When the (310) surface of Ni3O4 (Fd-3m) is calculated with r2SCAN, the surface energy σ is 1.46 J/m^2.